DFT results

[DFT (r2SCAN)] TlRuO₄ [P2]: maximum magnetic moment on an individual atom = 1.33 μ_B, saturation magnetisation μ_0M_s = 0.07 T, absolute spin polarisation at the Fermi level = 7 %
[DFT (r2SCAN)] ordered NiSb₀.₂₅As₀.₇₅ [Cmcm]: shear modulus = 55 GPa, elastic modulus = 146 GPa
[DFT (r2SCAN)] PdSi3 [P31m], no spin: theoretical density = 4.36 g cm⁻³, cohesive energy per atom = 4.69 eV/atom, total DOS at the Fermi energy = 0.204 per eV per atom
[r²SCAN+rVV10] Bi₂Pd₃S₆ [C2/m]: volume = 20.9 Å³ per atom
[DFT (r2SCAN)] FeAuSi₂ [C222₁]: calculated band gap = 0.00 eV
[DFT (PBEsol)] HfN (hafnium nitride) [R3̄m]: bulk modulus = 280 GPa [lab value: HfN (rock salt, Fm-3m): bulk modulus 306 GPa (from single-crystal elastic constants)]
[DFT (r2SCAN)] ScGa2AlO6 [R3], (2-1-13) surface: surface energy σ = 1.62 J/m^2
[r²SCAN+rVV10] Mn₂VS₄ [P2₁/m]: volume = 17.3 Å³ per atom